Calculated properties

compound  system  functional  remark  result
hydroxylated monoclinic HfO2(-111), with 2.3 terminal OH and 2.3 bridging OH per nm²  C atom (in C4H12N2Zr; bonded to 3 H and N; one of 4 alike) of the adsorbed product of the step O-H* + O-Zr(NMe2)3* → (O)2Zr(NMe2)2* + HNMe2 (earlier: Zr(NMe2)4 binds at O-H and loses NMe2 as HNMe2), coverage 0.76 per nm²  r2SCAN ΔSCF on r2SCAN+rVV10 geometries  not checked against measurements; the product may have lower forms  carbon 1s core-level binding-energy shift relative to gas-phase TDMAZ C bonded to 3 H and N, averaged over 8 atoms -0.40 eV; initial-state part of the C 1s shift (relative to C bonded to 3 H and N in gaseous Zr(NMe2)4, a mean over 8 such atoms) 0.42 eV; final-state contribution to the C 1s core-level binding-energy shift relative to C bonded to 3 H and N in gas-phase Zr(NMe2)4, averaged over 8 such atoms -0.82 eV
α-quartz SiO2(10-10) with 7.6 vicinal silanols per nm², after replacing 0.8 OH per nm² by F  1.31 nm² cell  r2SCAN+rVV10  -  HOMO level of the slab's upper half relative to vacuum -8.41 eV; vacuum-referenced CBM projected on the upper half of the slab -1.62 eV